Computed values

Calculations on titanium(IV) oxide in P4_2/mnm (fixed VO2 cell) with PBEsol yield a mean nearest-neighbour (NN) spacing of 1.896 Å and an average of the 6 shortest interatomic distances from the Ti site of 1.908 Å.

Calculations on TaSbO5 in Pm with PBE yield an isotropic aggregate VS of 3.172 km/s and a Debye temperature from elastic wave velocities of 438.4 K.

With LDA, we obtain for ordered Ga0.5Al0.5Sb in Cm (+2.4% biaxial (001) strain at constant perpendicular cell length) a mean in-plane stress σ∥ (positive = tensile) of 2.813 GPa.

With rigid-ion Morse (force field), we obtain for calcium zirconium trioxide in I4/mcm a ΔE relative to Pm-3m of -86.58 meV atom⁻¹.

Calculations on lithium hexafluoroarsenate(V) in R-3 (biaxially strained by +1% in the (10-10) plane) with HSE06@PBE yield a calculated energy band gap of 7.40 eV.

Calculations on TbCo9Si2 in I4_1/amd with PBE yield a lattice parameter along the a axis of 9.650 Å and a cell parameter along the c axis of 6.270 Å.

Calculations on Cu3Au-type MnPt3 (AFM, alternating (001) planes) with PBE (remark: doubtful: it includes the strain energy of another functional's geometry) yield a total energy relative to the ferromagnetically initialized calculation of 33.20 meV per Mn atom.

With PBE+D3(BJ), we obtain for zinc-blende carborundum (biaxially strained by +1% in the (001) plane) a strain energy of 2.720 meV atom⁻¹ and a mean in-plane stress σ∥ (positive = tensile) of 4.185 GPa.